formula & system & functional & remark & per-atom dissociation energy of the supported cluster into isolated adatoms [eV] & energy cost of splitting off one atom as an isolated adatom [eV] & energy released per atom on forming the adsorbed cluster from free gas-phase atoms (positive if exothermic) [eV] & binding energy relative to separate adsorbed clusters of 2 and 2 atoms (positive if bound) [eV] \\
\hline
Mn_4 cluster on the clean W-terminated WC(0001) surface & most stable configuration found, no reaction with the surface & RPBE & the same calculation in r2SCAN+rVV10 missed its lab check & 0.31 & 0.26 & 2.87 & 0.87 \\